Computed values

Calculations on an O atom (bonded to 3 Ga; 3.01 Å from the defect) at an O vacancy (charge 0; the missing O was bonded to 2 Ga and 1 Zn; nearest metals Ga at 1.5 Å, Ga at 1.6 Å, Zn at 1.6 Å, Zn at 3.7 Å and Ga at 3.8 Å) in a-GaZnO (Ga:Zn = 2:1) with r2SCAN (remark: not checked against measurements; a learned potential made the glass; with the core hole its sign may differ) yield an initial-state contribution to the O 1s binding energy shift from the average over O atoms in the defect-free film of -0.57 eV and an initial-state chemical shift of the O 1s XPS binding energy from the same atom's defect-free value of 0.12 eV. With r2SCAN, we obtain for an O atom (bonded to 4 Zn; 2.82 Å from the defect) (the lower in shift of 2 such) at interstitial H (charge -1; as H on metal; nearest metals Zn at 1.8 Å, In at 2.0 Å, Zn at 2.8 Å, Zn at 3.0 Å and In at 3.0 Å) in a-InZnO (In:Zn = 1:2) (remark: not checked against measurements; a learned potential made the glass; usually not the lowest form at this charge; without the cell's charged background, about 0.2 eV higher per unit of positive charge; with the core hole its sign may differ) an initial-state contribution to the O 1s binding energy shift from the average over O atoms in the defect-free film of -0.11 eV and an initial-state chemical shift of the O 1s XPS binding energy from the same atom's defect-free value of -0.23 eV.